formula	symmetry	system	functional	remark	¹⁷⁷Hf isotropic hyperfine parameter a_iso [MHz]	dipolar ¹⁷⁷Hf hyperfine coupling constant T (A∥ = a_iso + 2T) [MHz]
monoclinic HfO2	P21/c, monoclinic	(F_{O}–C_{O}) defect complex, charge 0, spin 1/2, on the O site with 4 Hf at a mean 2.20 Å and the O site with 3 Hf at a mean 2.08 Å, about C1 symmetry, nucleus: Hf with 6 O at 2.06 to 2.25 Å and 1 C at 2.24 Å, 2.24 Å from the atom with the most spin	r2SCAN on HSE06 geometries	this charge is never the stable one; the isotropic part lacks core polarization	54.3	7.18